Simulation summary

When Rh/Rh(100) at 750 K and 60 ML/s is calculated with VASP (PBE), the surface diffusion barrier on terraces is 0.800 eV, the barrier for diffusion down a step is 1.03 eV, the log₁₀(N_isl/cm⁻²) is 12.61, the uncovered seed fraction at 1 ML is 25.5 % and the atoms entering the seed layer via the exchange mechanism is 0.0 %.
We ran DFT (PBE) on Au/Pd(100) (ε = +2%, T = 280 K, F = 0.001 ML/s) and found that its surface diffusion barrier on terraces is 0.633 eV and its barrier for diffusion down a step is 0.529 eV.
When Pd/Pd(100) at 370 K and 0.3 ML/s is calculated with VASP (PBE), the surface diffusion barrier on terraces is 0.737 eV, the barrier for diffusion down a step is 0.901 eV, the log₁₀(N_isl/cm⁻²) is 13.07, the uncovered seed fraction at 1 ML is 29.3 % and the atoms entering the seed layer via the exchange mechanism is 0.0 %.
When Al/Al(100) at 320 K and 2 ML/s is calculated with DFT (PBE), the surface diffusion barrier on terraces is 0.429 eV and the barrier for diffusion down a step is 0.416 eV.
We ran VASP (PBE) on Cu on Rh(100), at 440 K and 0.5 ML/s and found that its surface diffusion barrier on terraces is 0.561 eV, its barrier for diffusion down a step is 0.402 eV, its log₁₀(N_isl/cm⁻²) is 12.16, its uncovered seed fraction at 1 ML is 7.97 % and its atoms entering the seed layer via the exchange mechanism is 0.0 %.
When Pd deposited on Rh(100) at 425 K and 0.5 ML/s is calculated with DFT (PBE), the surface diffusion barrier on terraces is 0.725 eV and the barrier for diffusion down a step is 0.814 eV.